First-principles data

Task: estimate the r2SCAN+rVV10 result for a Cl atom (bonded to Al, and to Ti of the surface) of intact adsorbed AlMe2Cl on bare C54-TiSi2(001) (coverage 0.64 per nm²) (remark: the thin slab distorts; the surface is metastable, as it has a lower form; at best metastable, as a reacted form is lower).
Answer: bond length Cl-Al 2.34 Å, bond length Cl-Ti (to the surface) 2.53 Å and height above the adsorbate-free surface's top heavy atom 2.5 Å

Task: estimate the LDA result for orthorhombic Pca2₁ ZrO₂ (biaxially strained (+3%) (011) film, monodomain state, direction 1 the long axis and direction 3 the polar axis, with P measured from fluorite) (remark: not checked against measurements).
Answer: elastic constant C11 272 GPa, elastic constant C22 343 GPa, elastic constant C33 345 GPa, elastic constant C23 107 GPa, elastic constant C13 73 GPa and elastic constant C12 100 GPa

Q: What does LAK on r2SCAN geometries give for a Zn atom (bonded to 4 O; 2.95 Å from the defect) at interstitial H (charge -1; as a hydroxyl; nearest metals In at 2.3 Å, Ga at 2.5 Å, In at 2.5 Å, Ga at 2.8 Å and Zn at 3.0 Å) in amorphous InGaZnO4 (cooled at 3 K/ps) (remark: such values missed their lab check; a learned potential made the glass; metals trap two of the electrons, and in HSE06 such forms are almost never as stable as charge +1)?
A: The quadrupole coupling C_Q of ⁶⁷Zn is 24.2 MHz.

Q: What does binary-encounter-Bethe (BEB) theory on Hartree-Fock orbitals with an ωB97M-V threshold give for gaseous WMe3 (name: trimethyltungsten) (remark: not checked against measurements; Hartree-Fock's electronic state may differ from DFT's)?
A: The electron-impact ionization rate coefficient (Maxwellian electrons, kT = 2 eV) is 7.3e-16 m³/s, the electron-impact ionization rate coefficient (Maxwellian electrons, kT = 3 eV) is 4.5e-15 m³/s, the electron-impact ionization rate coefficient (Maxwellian electrons, kT = 5 eV) is 2.5e-14 m³/s and the electron-impact ionization rate coefficient (Maxwellian electrons, kT = 10 eV) is 1.2e-13 m³/s.

Q: What does HSE06 give for a substitutional titanium atom (TiGe) in diamond-cubic germanium (Fd3̄m) (each chemical potential set to the energy per atom of the pure element) (remark: an unsure finite-size correction; a hybrid suits this metal reservoir poorly; not checked against measurements)?
A: The formation energy with Fermi level in mid gap is 1.53 eV, the most stable charge with Fermi level in mid gap is 0.00 e and the formation energy with Fermi level at valence band top (charge 0) is 1.53 eV.

Task: estimate the ωB97X-D3(BJ) result for gaseous InMe(NMe3)⁺ (doublet, cation of: methyl(trimethylamine)indium).
Answer: In-C distance (center to ligand) 2.189 Å, In-N distance 2.339 Å and C-In-N angle 106 degrees

Q: What does LAK + Boltzmann transport with a constant relaxation time give for Rh₆Sn₅B₂ (P6̄2m) (crystal structure from r2SCAN) (remark: the same calculation in r2SCAN missed its lab check on Hall coefficients for a constant mean free path)?
A: The ordinary weak-field Hall coefficient at 295 K (negative if electron-like) (field along a) is 1.82 ×10⁻¹⁰ m³/C, the ordinary weak-field Hall coefficient at 295 K (negative if electron-like) (field along c) is -4.22 ×10⁻¹⁰ m³/C and the ordinary weak-field Hall coefficient at 295 K (negative if electron-like) (averaged over directions) is -0.192 ×10⁻¹⁰ m³/C.

Task: estimate the r2SCAN+rVV10 result for NH₂/NH₃-terminated AlN(0001) (3:1, one ligand on every top Al) after NH₂-to-F exchange at 3.0 sites/nm² (lateral cell area of 1.00 nm²) (remark: from a provisional projection; the polar slab has an unscreened field).
Answer: mean F-Al ICOHP (added F bonded to 1 Al) -7.06 eV and mean F-Al bond order ICOBI (added F bonded to 1 Al) 0.54

Task: estimate the HSE06 result for an iron-for-silicon substitution (FeSi) in zincblende SiGe (chemically ordered alloy, total spin moment of 4 μ_B in the 0 charge state and 5 μ_B in the -1 charge state) (remark: the spin is unsure).
Answer: mass-weighted displacement ΔQ between the charge states (0/-1) 1.25 amu^½ Å and largest displacement of an atom between the charge states (0/-1) 0.06 Å

Task: estimate the rev-vdW-DF2 result for the reaction W((CH3)3CN)2(N(CH3)2)2* + H* → W((CH3)3CN)2(N(CH3)2)* + HN(CH3)2* on W(110) (remark: this method puts whole depositions too far uphill).
Answer: reaction energy (each species adsorbed separately) -0.24 eV

Q: What does PBEsol + non-self-consistent spin-orbit coupling on rescaled r2SCAN geometries give for a free-standing 4.03 nm thick (111) film of Ag (Fm-3m) (17 atomic layers)?
A: The density of states at the Fermi level is 0.272 states/(eV atom).

Q: What does LAK + Landauer transport give for Mo substituting for Sc at the Σ5 (210)[001] symmetric tilt grain boundary in L12 Al3Sc (2.68 solute atoms per nm²) (remark: the same calculation in r2SCAN missed its lab check on pure metals' clean boundaries; may not be converged)?
A: The specific resistance added to the clean boundary's is 0.7 fΩ m², the specific resistance is 2.26 fΩ m², the mean electron reflection probability is 56.5 % and the Landauer conductance per area is 0.2499 ×10¹⁵ S/m².

Task: estimate the ωB97M-V/SMD//B3LYP-D4 result for the third saddle point along the reaction path for Ti–O bond rupture by HF in water-solvated Ti(OH)₂F-OTi(OH)₃ (cluster model for TiO₂) (3 further explicit waters, etchant at 1 mol/L, a path on which the metal first binds the new group; at this point: Ti-O breaks).
Answer: Ti-O Wiberg bond order (bond to the leaving group) 0.04, intrinsic atomic orbital charge on the central Ti 1.59 e and intrinsic atomic orbital charge on the leaving O -0.76 e

Task: estimate the ωB97M-V/SMD//B3LYP-D4 with 12 explicit outer waters result for [Mo(OH)₅(H₂O)]⁻(aq) (S = 1 state in an octahedral environment).
Answer: mean total intrinsic atomic orbital charge on the outer waters -0.33 e

Task: estimate the HSE06 on r2SCAN geometries result for an In atom (bonded to 6 O; to 5 O without the defect; 2.99 Å from the defect) at interstitial H (charge -1; as a hydroxyl; nearest metals In at 2.4 Å, In at 2.6 Å, In at 2.6 Å, In at 2.9 Å and In at 3.0 Å) in indium zinc oxide (amorphous, 5 In per 1 Zn) (remark: such values missed their lab check, which had only other elements; a learned potential made the glass; it may ionize in a larger cell; metals trap two of the electrons, and in HSE06 such forms are almost never as stable as charge +1; includes a lasting rearrangement of the glass; the sign means little, as η is near 1).
Answer: quadrupole coupling C_Q of ¹¹⁵In -69 MHz

Q: What does RPBE + transition-state theory with r2SCAN vibrations give for a vacant hafnium site (VHf) in hafnium disilicide (HfSi₂) (Cmcm) (remark: the same calculation in r2SCAN missed its lab check on diffusion in compounds; a lower path may exist)?
A: The log10 of the defect's own diffusion coefficient in cm²/s at 300 °C (along c) is -43.9.